Relaxed structures from a DFT study of atomic Cl adsorbed on Si-terminated CoSi2(111) precovered with 9.9 Cl per nm²

They can include metastable forms and reference structures, such as a clean host or a free molecule. Learned potentials proposed many of the starting structures, and made any amorphous part.

A slab (Cl12Co36Si72), relaxed in rev-vdW-DF2 with the first 54 atoms held:
120
Lattice="11.3475 0 0 -5.6737 9.8272 0 0 0 27.5" pbc="T T F"
Si 0 2.184 6
Si 3.783 2.184 6
Si 7.565 2.184 6
Si -1.891 5.46 6
Si 1.891 5.46 6
Si 5.674 5.46 6
Si -3.782 8.735 6
Si 0 8.735 6
Si 3.783 8.735 6
Co 1.891 1.092 6.772
Co 5.674 1.092 6.772
Co 9.456 1.092 6.772
Co 0 4.368 6.772
Co 3.783 4.368 6.772
Co 7.565 4.368 6.772
Co -1.891 7.643 6.772
Co 1.891 7.643 6.772
Co 5.674 7.643 6.772
Si 0 0 7.544
Si 3.783 0 7.544
Si 7.565 0 7.544
Si -1.891 3.276 7.544
Si 1.891 3.276 7.544
Si 5.674 3.276 7.544
Si -3.783 6.552 7.544
Si 0 6.552 7.544
Si 3.783 6.552 7.544
Si 1.891 1.092 9.088
Si 5.674 1.092 9.088
Si 9.456 1.092 9.088
Si 0 4.368 9.088
Si 3.783 4.368 9.088
Si 7.565 4.368 9.088
Si -1.891 7.643 9.088
Si 1.891 7.643 9.088
Si 5.674 7.643 9.088
Co 0 0 9.861
Co 3.783 0 9.861
Co 7.565 0 9.861
Co -1.891 3.276 9.861
Co 1.891 3.276 9.861
Co 5.674 3.276 9.861
Co -3.783 6.552 9.861
Co 0 6.552 9.861
Co 3.783 6.552 9.861
Si 0 2.184 10.633
Si 3.783 2.184 10.633
Si 7.565 2.184 10.633
Si -1.891 5.46 10.633
Si 1.891 5.46 10.633
Si 5.674 5.46 10.633
Si -3.782 8.735 10.633
Si 0 8.735 10.633
Si 3.783 8.735 10.633
Si 3.802 0.007 12.173
Si 1.927 3.28 12.184
Si 5.684 3.282 12.18
Si 9.455 3.26 12.171
Si -3.764 6.54 12.175
Si 0.03 6.534 12.179
Si 3.788 6.513 12.186
Si -5.662 9.824 12.176
Si 1.917 9.814 12.169
Co 0.034 2.205 12.938
Co -1.868 5.426 12.936
Co -3.779 8.743 12.936
Co 0.042 8.743 12.934
Co 3.795 8.697 12.946
Co 3.808 2.185 12.976
Co 7.545 2.167 12.952
Co 1.891 5.442 13.025
Co 5.705 5.465 12.971
Si 9.474 1.08 13.59
Si -1.875 7.631 13.58
Si 1.91 1.094 13.729
Si 3.805 4.366 13.728
Si 7.583 4.352 13.722
Si 5.689 7.645 13.741
Si 5.669 1.078 13.775
Si -0.002 4.356 13.779
Si 1.91 7.632 13.755
Si 7.52 2.11 15.245
Si 0.077 2.212 15.205
Si -1.91 5.429 15.227
Si -3.776 8.731 15.247
Si 3.745 8.747 15.235
Si 0.045 8.758 15.19
Si 3.761 2.139 15.277
Si 1.863 5.415 15.33
Si 5.781 5.503 15.256
Co 9.462 1.142 15.839
Co -1.885 7.634 15.815
Co 7.601 4.312 16.043
Co 3.826 4.379 16.011
Co 1.872 1.09 16.062
Co 1.85 7.663 16.11
Co 5.648 7.65 16.072
Co 5.594 0.934 16.19
Co -0.105 4.236 16.213
Si 11.269 0.073 16.515
Si 5.683 3.25 16.478
Si -0.092 6.574 16.514
Si 3.845 6.503 16.69
Si -3.7 6.595 16.739
Si 7.68 0.078 16.816
Si 1.924 3.278 16.804
Si -1.425 9.166 17.337
Si -1.413 2.625 17.409
Cl 2.57 0.413 18.167
Cl 5.433 2.06 18.24
Cl 8.248 3.708 18.203
Cl 4.743 5.118 18.27
Cl -0.293 5.386 18.279
Cl 2.461 7.099 18.272
Cl 5.417 8.675 18.264
Cl -3.566 6.687 18.837
Cl 7.955 0.278 18.889
Cl 2.201 3.44 18.872
Cl -0.624 8.612 19.199
Cl -0.623 2.08 19.266

A slab (Cl12Co36Si72), relaxed in rev-vdW-DF2 with the first 54 atoms held:
120
Lattice="11.3475 0 0 -5.6737 9.8272 0 0 0 27.5" pbc="T T F"
Si 0 2.184 6
Si 3.783 2.184 6
Si 7.565 2.184 6
Si -1.891 5.46 6
Si 1.891 5.46 6
Si 5.674 5.46 6
Si -3.782 8.735 6
Si 0 8.735 6
Si 3.783 8.735 6
Co 1.891 1.092 6.772
Co 5.674 1.092 6.772
Co 9.456 1.092 6.772
Co 0 4.368 6.772
Co 3.783 4.368 6.772
Co 7.565 4.368 6.772
Co -1.891 7.643 6.772
Co 1.891 7.643 6.772
Co 5.674 7.643 6.772
Si 0 0 7.544
Si 3.783 0 7.544
Si 7.565 0 7.544
Si -1.891 3.276 7.544
Si 1.891 3.276 7.544
Si 5.674 3.276 7.544
Si -3.783 6.552 7.544
Si 0 6.552 7.544
Si 3.783 6.552 7.544
Si 1.891 1.092 9.088
Si 5.674 1.092 9.088
Si 9.456 1.092 9.088
Si 0 4.368 9.088
Si 3.783 4.368 9.088
Si 7.565 4.368 9.088
Si -1.891 7.643 9.088
Si 1.891 7.643 9.088
Si 5.674 7.643 9.088
Co 0 0 9.861
Co 3.783 0 9.861
Co 7.565 0 9.861
Co -1.891 3.276 9.861
Co 1.891 3.276 9.861
Co 5.674 3.276 9.861
Co -3.783 6.552 9.861
Co 0 6.552 9.861
Co 3.783 6.552 9.861
Si 0 2.184 10.633
Si 3.783 2.184 10.633
Si 7.565 2.184 10.633
Si -1.891 5.46 10.633
Si 1.891 5.46 10.633
Si 5.674 5.46 10.633
Si -3.782 8.735 10.633
Si 0 8.735 10.633
Si 3.783 8.735 10.633
Si 3.775 6.524 12.141
Si 5.682 9.801 12.141
Si 5.65 3.239 12.156
Si -1.877 3.259 12.154
Si 1.854 3.273 12.156
Si 7.561 6.5 12.151
Si -0.024 6.551 12.164
Si -1.869 9.811 12.156
Si 1.877 9.778 12.17
Co 1.841 5.48 12.901
Co 3.793 8.674 12.907
Co 7.548 2.135 12.956
Co -0.044 2.155 13.014
Co 3.731 2.171 13.028
Co -1.913 5.408 13.049
Co 5.618 5.415 13.009
Co -3.789 8.676 12.982
Co -0.002 8.727 13.097
Si 1.861 1.047 13.483
Si 7.529 4.323 13.544
Si 9.441 1.01 13.575
Si 5.645 1.125 13.642
Si 3.697 4.386 13.563
Si -1.884 7.614 13.569
Si 5.684 7.607 13.588
Si 0.045 4.357 13.706
Si 1.938 7.645 13.695
Si 8.14 2.396 15.224
Si 2.07 5.687 15.216
Si 6.226 5.763 15.247
Si 4.257 8.809 15.181
Si 0.476 2.406 15.301
Si 4.326 2.648 15.299
Si -1.288 5.794 15.296
Si -3.149 9.029 15.263
Si 0.71 9.183 15.302
Co 2.497 1.432 15.549
Co 8.158 4.637 15.654
Co 4.178 4.884 15.729
Co -1.161 8.02 15.701
Co 10.011 1.167 15.762
Co 6.159 1.56 15.84
Co 6.356 7.958 15.791
Co 0.366 4.462 16.013
Co 2.405 7.824 16.036
Si 0.684 0.338 16.618
Si 4.274 0.352 16.597
Si 2.419 3.514 16.633
Si -3.034 6.85 16.625
Si -1.532 3.317 16.734
Si 6.133 3.808 16.656
Si 3.7 6.482 17.34
Si 0.511 7.47 17.306
Si 3.069 9.723 17.27
Cl 7.053 1.135 17.864
Cl 5.594 7.424 17.86
Cl 0.27 5.442 18.037
Cl 4.036 0.45 18.636
Cl 0.871 0.494 18.662
Cl 2.503 3.237 18.672
Cl 6.074 3.992 18.722
Cl -2.842 6.796 18.694
Cl -1.75 3.173 18.796
Cl 3.279 6.162 19.347
Cl 0.503 8.155 19.276
Cl 3.59 9.508 19.275

A slab (Cl12Co36Si72), relaxed in rev-vdW-DF2 with the first 54 atoms held:
120
Lattice="11.3475 0 0 -5.6737 9.8272 0 0 0 27.5" pbc="T T F"
Si 0 2.184 6
Si 3.783 2.184 6
Si 7.565 2.184 6
Si -1.891 5.46 6
Si 1.891 5.46 6
Si 5.674 5.46 6
Si -3.782 8.735 6
Si 0 8.735 6
Si 3.783 8.735 6
Co 1.891 1.092 6.772
Co 5.674 1.092 6.772
Co 9.456 1.092 6.772
Co 0 4.368 6.772
Co 3.783 4.368 6.772
Co 7.565 4.368 6.772
Co -1.891 7.643 6.772
Co 1.891 7.643 6.772
Co 5.674 7.643 6.772
Si 0 0 7.544
Si 3.783 0 7.544
Si 7.565 0 7.544
Si -1.891 3.276 7.544
Si 1.891 3.276 7.544
Si 5.674 3.276 7.544
Si -3.783 6.552 7.544
Si 0 6.552 7.544
Si 3.783 6.552 7.544
Si 1.891 1.092 9.088
Si 5.674 1.092 9.088
Si 9.456 1.092 9.088
Si 0 4.368 9.088
Si 3.783 4.368 9.088
Si 7.565 4.368 9.088
Si -1.891 7.643 9.088
Si 1.891 7.643 9.088
Si 5.674 7.643 9.088
Co 0 0 9.861
Co 3.783 0 9.861
Co 7.565 0 9.861
Co -1.891 3.276 9.861
Co 1.891 3.276 9.861
Co 5.674 3.276 9.861
Co -3.783 6.552 9.861
Co 0 6.552 9.861
Co 3.783 6.552 9.861
Si 0 2.184 10.633
Si 3.783 2.184 10.633
Si 7.565 2.184 10.633
Si -1.891 5.46 10.633
Si 1.891 5.46 10.633
Si 5.674 5.46 10.633
Si -3.782 8.735 10.633
Si 0 8.735 10.633
Si 3.783 8.735 10.633
Si 3.775 6.524 12.141
Si 5.682 9.801 12.141
Si 5.65 3.239 12.156
Si -1.877 3.259 12.154
Si 1.854 3.273 12.156
Si 7.561 6.5 12.152
Si -0.024 6.551 12.164
Si -1.869 9.811 12.156
Si 1.877 9.777 12.17
Co 1.841 5.48 12.902
Co 3.793 8.674 12.907
Co 7.549 2.135 12.954
Co -0.044 2.155 13.014
Co 3.731 2.171 13.029
Co -1.913 5.408 13.049
Co 5.618 5.414 13.009
Co -3.789 8.676 12.981
Co -0.002 8.727 13.097
Si 1.861 1.047 13.483
Si 7.529 4.323 13.544
Si 9.441 1.01 13.575
Si 5.646 1.125 13.644
Si 3.697 4.386 13.564
Si -1.884 7.614 13.569
Si 5.684 7.607 13.589
Si 0.045 4.356 13.706
Si 1.938 7.645 13.696
Si 8.137 2.394 15.224
Si 2.068 5.686 15.216
Si 6.225 5.762 15.248
Si 4.255 8.807 15.182
Si 0.474 2.405 15.301
Si 4.324 2.647 15.3
Si -1.29 5.793 15.296
Si -3.151 9.028 15.263
Si 0.708 9.182 15.303
Co 2.496 1.431 15.55
Co 8.157 4.636 15.655
Co 4.176 4.883 15.73
Co -1.162 8.019 15.701
Co 10.009 1.166 15.763
Co 6.156 1.56 15.843
Co 6.354 7.956 15.792
Co 0.364 4.461 16.013
Co 2.403 7.823 16.038
Si 0.682 0.337 16.619
Si 4.272 0.35 16.598
Si 2.417 3.513 16.633
Si -3.036 6.848 16.625
Si -1.534 3.315 16.734
Si 6.132 3.807 16.657
Si 3.698 6.481 17.341
Si 0.509 7.469 17.307
Si 3.067 9.722 17.271
Cl 7.051 1.133 17.867
Cl 5.593 7.423 17.862
Cl 0.268 5.441 18.037
Cl 4.033 0.448 18.637
Cl 0.869 0.494 18.663
Cl 2.502 3.236 18.672
Cl 6.072 3.992 18.723
Cl -2.843 6.794 18.694
Cl -1.751 3.172 18.796
Cl 3.277 6.16 19.349
Cl 0.501 8.153 19.277
Cl 3.588 9.507 19.276

A slab (Cl12Co36Si72), relaxed in rev-vdW-DF2 with the first 54 atoms held:
120
Lattice="11.3475 0 0 -5.6737 9.8272 0 0 0 27.5" pbc="T T F"
Si 0 2.184 6
Si 3.783 2.184 6
Si 7.565 2.184 6
Si -1.891 5.46 6
Si 1.891 5.46 6
Si 5.674 5.46 6
Si -3.782 8.735 6
Si 0 8.735 6
Si 3.783 8.735 6
Co 1.891 1.092 6.772
Co 5.674 1.092 6.772
Co 9.456 1.092 6.772
Co 0 4.368 6.772
Co 3.783 4.368 6.772
Co 7.565 4.368 6.772
Co -1.891 7.643 6.772
Co 1.891 7.643 6.772
Co 5.674 7.643 6.772
Si 0 0 7.544
Si 3.783 0 7.544
Si 7.565 0 7.544
Si -1.891 3.276 7.544
Si 1.891 3.276 7.544
Si 5.674 3.276 7.544
Si -3.783 6.552 7.544
Si 0 6.552 7.544
Si 3.783 6.552 7.544
Si 1.891 1.092 9.088
Si 5.674 1.092 9.088
Si 9.456 1.092 9.088
Si 0 4.368 9.088
Si 3.783 4.368 9.088
Si 7.565 4.368 9.088
Si -1.891 7.643 9.088
Si 1.891 7.643 9.088
Si 5.674 7.643 9.088
Co 0 0 9.861
Co 3.783 0 9.861
Co 7.565 0 9.861
Co -1.891 3.276 9.861
Co 1.891 3.276 9.861
Co 5.674 3.276 9.861
Co -3.783 6.552 9.861
Co 0 6.552 9.861
Co 3.783 6.552 9.861
Si 0 2.184 10.633
Si 3.783 2.184 10.633
Si 7.565 2.184 10.633
Si -1.891 5.46 10.633
Si 1.891 5.46 10.633
Si 5.674 5.46 10.633
Si -3.782 8.735 10.633
Si 0 8.735 10.633
Si 3.783 8.735 10.633
Si -1.881 3.266 12.176
Si 1.916 3.267 12.177
Si 5.707 3.268 12.175
Si -3.75 6.544 12.18
Si 0.003 6.529 12.18
Si 3.787 6.525 12.179
Si -5.659 9.824 12.18
Si -1.866 9.812 12.176
Si 1.919 9.816 12.177
Co 3.817 2.157 12.929
Co 5.718 5.47 12.938
Co -3.779 8.748 12.942
Co 0.042 8.737 12.934
Co 0.04 2.197 12.959
Co 7.563 2.177 12.972
Co -1.885 5.419 12.992
Co 1.869 5.452 12.986
Co 3.801 8.694 12.957
Si 9.469 1.085 13.587
Si 3.809 4.351 13.59
Si -1.876 7.637 13.596
Si 1.903 7.638 13.75
Si 1.938 1.098 13.753
Si 5.686 1.084 13.795
Si 7.566 4.343 13.799
Si -0.009 4.351 13.799
Si 5.702 7.647 13.755
Si 0.117 2.216 15.23
Si 5.754 5.485 15.207
Si 0.046 8.749 15.199
Si 3.755 8.718 15.247
Si 3.826 2.191 15.261
Si 7.476 2.181 15.329
Si -1.94 5.347 15.321
Si 1.838 5.424 15.282
Si -3.769 8.712 15.256
Co 9.473 1.111 15.814
Co 3.787 4.404 15.817
Co -1.874 7.601 15.833
Co 1.922 1.081 16.079
Co 5.665 7.609 16.114
Co 1.856 7.651 16.117
Co 5.576 0.927 16.152
Co -0.031 4.25 16.221
Co 7.444 4.367 16.16
Si 11.291 0.059 16.504
Si -0.075 6.572 16.541
Si 3.799 6.458 16.557
Si 7.663 0.073 16.786
Si 2.045 3.309 16.809
Si -3.694 6.615 16.81
Si -1.377 2.656 17.329
Si 5.391 4.003 17.297
Si -1.415 9.155 17.354
Cl 2.58 0.408 18.194
Cl 5.414 2.025 18.156
Cl 8.289 3.691 18.195
Cl 5.452 8.639 18.244
Cl -0.2 5.378 18.306
Cl 2.635 6.98 18.273
Cl 7.987 0.258 18.852
Cl 2.344 3.484 18.878
Cl -3.373 6.794 18.879
Cl -0.541 2.079 19.167
Cl 5.327 4.997 19.151
Cl -0.569 8.639 19.202

A slab (Cl11Co36Si72), relaxed in rev-vdW-DF2 with the first 54 atoms held:
119
Lattice="11.3475 0 0 -5.6737 9.8272 0 0 0 27.5" pbc="T T F"
Si 0 2.184 6
Si 3.783 2.184 6
Si 7.565 2.184 6
Si -1.891 5.46 6
Si 1.891 5.46 6
Si 5.674 5.46 6
Si -3.782 8.735 6
Si 0 8.735 6
Si 3.783 8.735 6
Co 1.891 1.092 6.772
Co 5.674 1.092 6.772
Co 9.456 1.092 6.772
Co 0 4.368 6.772
Co 3.783 4.368 6.772
Co 7.565 4.368 6.772
Co -1.891 7.643 6.772
Co 1.891 7.643 6.772
Co 5.674 7.643 6.772
Si 0 0 7.544
Si 3.783 0 7.544
Si 7.565 0 7.544
Si -1.891 3.276 7.544
Si 1.891 3.276 7.544
Si 5.674 3.276 7.544
Si -3.783 6.552 7.544
Si 0 6.552 7.544
Si 3.783 6.552 7.544
Si 1.891 1.092 9.088
Si 5.674 1.092 9.088
Si 9.456 1.092 9.088
Si 0 4.368 9.088
Si 3.783 4.368 9.088
Si 7.565 4.368 9.088
Si -1.891 7.643 9.088
Si 1.891 7.643 9.088
Si 5.674 7.643 9.088
Co 0 0 9.861
Co 3.783 0 9.861
Co 7.565 0 9.861
Co -1.891 3.276 9.861
Co 1.891 3.276 9.861
Co 5.674 3.276 9.861
Co -3.783 6.552 9.861
Co 0 6.552 9.861
Co 3.783 6.552 9.861
Si 0 2.184 10.633
Si 3.783 2.184 10.633
Si 7.565 2.184 10.633
Si -1.891 5.46 10.633
Si 1.891 5.46 10.633
Si 5.674 5.46 10.633
Si -3.782 8.735 10.633
Si 0 8.735 10.633
Si 3.783 8.735 10.633
Si 0.018 0.002 12.174
Si -1.881 3.264 12.173
Si 1.909 3.27 12.18
Si 5.699 3.273 12.174
Si -3.756 6.549 12.175
Si -0.006 6.531 12.181
Si 3.807 6.533 12.178
Si -1.875 9.819 12.175
Si 1.909 9.823 12.168
Co 3.809 2.165 12.927
Co -3.783 8.746 12.943
Co 0.035 8.736 12.928
Co 0.039 2.19 12.997
Co 7.553 2.18 12.993
Co -1.897 5.418 12.987
Co 1.884 5.466 12.955
Co 5.729 5.467 12.961
Co 3.799 8.706 12.96
Si 9.458 1.086 13.548
Si 3.803 4.357 13.606
Si -1.882 7.638 13.602
Si 1.904 7.645 13.739
Si 1.94 1.097 13.755
Si 5.67 1.081 13.773
Si 7.567 4.345 13.803
Si 0.006 4.37 13.755
Si 5.698 7.65 13.752
Si 1.875 5.473 15.248
Si 5.756 5.491 15.232
Si -3.789 8.714 15.249
Si 3.763 8.716 15.249
Si 0.048 8.76 15.185
Si 0.17 2.24 15.303
Si 3.844 2.224 15.258
Si 7.432 2.195 15.326
Si -1.944 5.456 15.284
Co 9.492 1.136 15.751
Co 3.786 4.409 15.842
Co -1.881 7.663 15.856
Co 1.984 1.067 16.082
Co 0.006 4.37 16.108
Co 5.665 7.622 16.12
Co 1.856 7.676 16.113
Co 5.566 0.93 16.153
Co 7.477 4.388 16.229
Si -0.032 0.082 16.476
Si 9.467 3.21 16.489
Si 3.799 6.469 16.573
Si -0.078 6.631 16.558
Si 7.66 0.08 16.724
Si 2.014 3.325 16.783
Si -3.688 6.642 16.842
Si 5.396 4.015 17.315
Si -1.374 9.159 17.409
Cl 2.623 0.391 18.236
Cl 5.431 2.031 18.162
Cl 5.459 8.717 18.248
Cl 8.42 3.655 18.301
Cl -0.213 5.408 18.293
Cl 2.625 7.014 18.278
Cl 8.15 0.37 18.749
Cl 2.056 3.35 18.886
Cl -3.403 6.805 18.92
Cl 5.263 4.976 19.184
Cl -0.464 8.675 19.236
